Calculated properties

At the r²SCAN level, the 11 O atoms (those within 4 Å of the defect) at an O vacancy (charge 0; the missing O was bonded to 1 Ga and 3 Zn; nearest metals Ga at 1.4 Å, Zn at 1.7 Å, Zn at 2.0 Å, Zn at 2.3 Å and Zn at 3.4 Å) in amorphous gallium-zinc oxide (1:5 Ga:Zn) (remark: not checked against measurements; a learned potential made the glass) shows a mean initial-state O 1s binding-energy shift (relative to the same atoms without the defect) of 0.14 eV.